C2SiTa [P63mc], Fe_Si center, 1 in 8 | rSCAN (remark: doubtful: it includes the strain energy of another functional's geometry) | substitution energy 1.09 eV
MgZnSe2 [R-3m], Cu substituting for Zn, 1 in 7 | SevenNet-l3i5 (machine-learned potential) | substitution energy 1.14 eV
fluorite-type nickel disilicide, In_Si center, 1 in 16 | DFT-PBEsol (remark: doubtful: it includes the strain energy of another functional's geometry) | substitution energy 1.11 eV
tantalum pentoxide (Ta2O5) [Pbam], W_Ta center, 1 in 8 | DFT-r2SCAN (remark: doubtful) | substitution energy 3.88 eV
Ba2ZrTiO6 [Fm-3m], Hf substituting for Zr, 1 in 4 | PET-OMAD-S (machine-learned potential) | substitution energy -0.32 eV
CsO [Immm], Cl substituting for O, 1 in 16 | SevenNet-l3i5 (machine-learned potential) | substitution energy -1.04 eV
indium gallium arsenide (InGa2As3) [Cm], Te_As center (next to 4 Ga), under +0.8% of biaxial strain in the (10-10) plane ({211} on the underlying cubic axes), 1 in 12 | PET-MAD-S 1.6 (machine-learned potential) | substitution energy 0.15 eV
ZrMoSe2Te2 [P3m1], As substituting for Se (next to 3 Zr), 1 in 8 | MACE-MPA-0 (machine-learned potential) (remark: doubtful: it includes the strain energy of another functional's geometry) | substitution energy 1.67 eV
HfSiO4 [I41/amd], Sb substituting for Si, 1 in 8 | DFT-r2SCAN | substitution energy 8.29 eV
ordered Ga0.375Al0.625As [P3m1], Ge_Ga center (site 2 of 3), 1 in 9 | DFT-PBE | substitution energy 1.27 eV
MgS3Te3Zn5 [Pm], Li_Zn center (site 2 of 5), 1 in 10 | DFT-PBEsol | substitution energy -0.28 eV
Hf2PtS2Se4 [P3m1], Bi_Pt center, 1 in 4 | rev-vdW-DF2 | substitution energy 1.15 eV
sodium indium fluoride (NaInF4) [R-3m], Ca_In center, 1 in 4 | DFT (LDA) (remark: doubtful: it includes the strain energy of another functional's geometry) | substitution energy -1.45 eV
titanium molybdenum nitride (TiMoN2) [P-6], In_Mo center (site 1 of 3), 1 in 9 | DFT-r2SCAN | substitution energy 3.28 eV
Mn4Al11 intermetallic [P-1], Fe_Al center (site 3 of 6), 1 in 22 | PET-OMat-S+D3(BJ) (machine-learned potential) | substitution energy 0.65 eV
ordered Zr0.75Ti0.25N [P4/mmm], Cl_N center (next to 1 Ti and 5 Zr), 1 in 16 | DFT-PBEsol | substitution energy 4.34 eV
LaAu intermetallic [Cmcm], Zr_La center, 1 in 12 | DFT-PBEsol | substitution energy 1.03 eV
ordered NbAs0.25P0.75 [Cc], Se_P center (site 2 of 3), 1 in 12 | DFT-r2SCAN (remark: doubtful: it includes the strain energy of another functional's geometry) | substitution energy 0.44 eV
Si2GeSn [P3m1], C substituting for Ge (next to 1 Si and 3 Sn), 1 in 8 | PET-MAD-S 1.6 (machine-learned potential) | substitution energy 1.39 eV
Cd4SSe5Zn2 [P3m1], Mg_Zn center (site 2 of 2), 1 in 6 | DFT (LDA) (remark: doubtful: it includes the strain energy of another functional's geometry) | substitution energy -1.50 eV
SnSi5C6 [Cm], B substituting for Si (site 3 of 5), 1 in 10 | AM05 (remark: doubtful: it includes the strain energy of another functional's geometry) | substitution energy 2.13 eV
magnesium cadmium selenide (MgCd2Se3) [P21], Sb_Mg center, 1 in 4 | DFT-PBEsol | substitution energy 3.66 eV
MoSeTe [P63mc], Cl_Se center, under +1% of biaxial strain in the (0001) plane, 1 in 8 | SevenNet-l3i5+D3(BJ) (machine-learned potential) | substitution energy 0.24 eV
1T-palladium ditelluride, Cl_Te center, under +0.8% of biaxial strain in the (0001) plane, 1 in 18 | DFT-PBE | substitution energy -0.17 eV